Task: estimate the WC result for a neutral Hf vacancy in a sheet of HfZrO3Te (24-atom simulation cell) (remark: doubtful).
Answer: work function 5.22 eV

Task: estimate the DFT-PBEsol result for ordered Ta0.5Nb0.5C(11-20) in P-6m2, no. 187 (film thickness 6.1 Å).
Answer: work function 3.84 eV

Q: What does DFT-r2SCAN give for a neutral Sb vacancy in a sheet of BSb (boron antimonide) (32-atom simulation cell)?
A: The work function is 4.90 eV.

Task: estimate the optB88-vdW result for a thin film exposing the (001) face of AlAs (aluminum arsenide) (thickness: approx. 8 Å).
Answer: work function 5.06 eV

Task: estimate the DFT-PBE result for a neutral I vacancy in a sheet of YCI (24-atom simulation cell) (remark: doubtful).
Answer: work function 4.51 eV

Task: estimate the DFT-r2SCAN result for an O-on-N substitution in a sheet of BN (boron nitride) (substituted fraction x = 1/16) (remark: doubtful).
Answer: work function 1.04 eV

Task: estimate the DFT-r2SCAN result for a thin film exposing the (100) face of NbMnGe4 (~8 Å slab cut parallel to {001} of the tetragonal parent structure, with Sn occupying the outermost Ge sites) (remark: doubtful).
Answer: work function 4.48 eV

Task: estimate the DFT-PBE result for a thin film exposing the (001) face of MoPt2 (thickness: approx. 12 Å).
Answer: work function 5.14 eV